DFT results

MnFeGa$_2$ (Pmmm) by r²SCAN (remark: 84% if the elements aren't told apart) -> share of the equilibrium shape on its main form of face 44 %
LiSn$_3$Te$_4$ (I4/mmm) by r²SCAN+rVV10 (remark: 65% if the elements aren't told apart) -> share of the equilibrium shape on its main form of face 49 %
Hf$_4$NbN$_5$ (I4/m) by r²SCAN (remark: 100% if the elements aren't told apart) -> share of the equilibrium shape on its main form of face 66 %
GdPaAs2 (P4/mmm) by r²SCAN (remark: 100% if the elements aren't told apart) -> share of the equilibrium shape on its main form of face 67 %
V$_7$Ga (I4/mmm) by r²SCAN (remark: 31% if the elements aren't told apart) -> share of the equilibrium shape on its main form of face 19 %
trigonal Cs3Sb2Br9 (P-3m1), face: (0 0 1) by r²SCAN -> share of the equilibrium shape on its main form of face 46 %, flatness of the equilibrium shape 1.4, elongation of the equilibrium shape 1, formation energy of a 5 nm particle -1.322 eV per atom, share of the equilibrium shape on {001} 36.8 %
Pt$_3$In$_2$Sb (Cmcm) by r²SCAN+rVV10 (remark: 42% if the elements aren't told apart) -> share of the equilibrium shape on its main form of face 30 %
Fe$_5$Ni$_6$Si (C2/m) by r²SCAN (remark: 64% if the elements aren't told apart) -> share of the equilibrium shape on its main form of face 30 %
ScFeAl (Cmcm) by r²SCAN (remark: 35% if the elements aren't told apart) -> share of the equilibrium shape on its main form of face 22 %
V$_3$Mn$_3$Si$_2$ (R3m) by r²SCAN (remark: 46% if the elements aren't told apart) -> share of the equilibrium shape on its main form of face 32 %
Sc2TiN3 (C2/m) by r²SCAN (remark: 100% if the elements aren't told apart) -> share of the equilibrium shape on its main form of face 67 %
TaW$_7$ (P4/mmm) by r²SCAN (remark: 51% if the elements aren't told apart) -> share of the equilibrium shape on its main form of face 34 %
Zr$_8$CO$_3$ (C2/m) by r²SCAN (remark: 48% if the elements aren't told apart) -> share of the equilibrium shape on its main form of face 34 %
Co3Ir2 (C2/m) by r²SCAN (remark: 63% if the elements aren't told apart) -> share of the equilibrium shape on its main form of face 33 %
V5Pt (C2/m) by r²SCAN (remark: 41% if the elements aren't told apart) -> share of the equilibrium shape on its main form of face 18 %
Hf3SnO8 (P1) by r²SCAN -> share of the equilibrium shape on its main form of face 23 %, flatness of the equilibrium shape 1.154
Sr2CdIn3 (Cm) by r²SCAN+rVV10 (remark: 39% if the elements aren't told apart) -> share of the equilibrium shape on its main form of face 21 %
Li6TlPb (R-3m) by r²SCAN+rVV10 (remark: 34% if the elements aren't told apart) -> share of the equilibrium shape on its main form of face 24 %
Sc$_4$GeSe$_3$ (I4/mmm) by r²SCAN+rVV10 (remark: 90% if the elements aren't told apart) -> share of the equilibrium shape on its main form of face 59 %
Ti$_5$TaC$_3$ (C2/m) by r²SCAN (remark: 69% if the elements aren't told apart) -> share of the equilibrium shape on its main form of face 50 %
ScNb3C4 (Cmmm) by r²SCAN (remark: 100% if the elements aren't told apart) -> share of the equilibrium shape on its main form of face 67 %
La$_5$AsS$_4$ (C2/m) by r²SCAN+rVV10 (remark: 100% if the elements aren't told apart) -> share of the equilibrium shape on its main form of face 67 %
Sc4RuCu3 (P4/mmm) by r²SCAN (remark: 56% if the elements aren't told apart) -> share of the equilibrium shape on its main form of face 36 %
Rb5O2 (C2/m) by r²SCAN+rVV10 -> share of the equilibrium shape on its main form of face 42 %, flatness of the equilibrium shape 1.706